Computed values

- PdAu₆(213̄7) slab (R3̄m): r2SCAN WF 5.14 eV
- Bi2InSe4 (R-3m), (0001) surface: r²SCAN+rVV10 WF 4.91 eV
- CoIr₃(213) slab (I4/mmm): r2SCAN WF 5.01 eV
- Ba₅Rh₁₄B₁₀(012) slab (Fmmm): r2SCAN WF 2.09 eV
- Nb3V5 (Cmmm), (010) surface: r2SCAN WF 4.66 eV
- SrNi₅P₂(110) slab (Immm): r2SCAN WF 3.15 eV
- Sc₂Ni₂Sn(211) slab (P4/mbm), spin-restricted: r2SCAN WF 3.83 eV
- PtBiSb(201) slab (P2₁3): r2SCAN WF 4.54 eV